## F diffusion along the coincidence interface of Rh(111) with bcc Ta(110), matched at 6:5 surface cells, rotated by 19.5°, Ta strained by -0.4% and -2.4%
DFT-r2SCAN results
remark: this method missed its lab check; an idealized interface
energy of the substitutional F above the most stable state of F there: 0.00 eV

## reaction AlH(CH3)2* → Al(CH3)2* + H* on Al-terminated γ-TiAl(110) precovered with 7.3 I per nm², 1.37 nm² of surface per periodic cell
RPBE//rev-vdW-DF2 results
remark: the layer has a lower arrangement that the search missed; the surface itself rearranges; counts from the reactant's rearranged layer; the search may have missed a lower arrangement of the layer; may include a further rebuilding of the surface; the barrier may be too low, as DFT didn't follow the whole path; it binds differently on the clean surface
energy of the transition state less that on the clean surface, both relative to the gas: 1.01 eV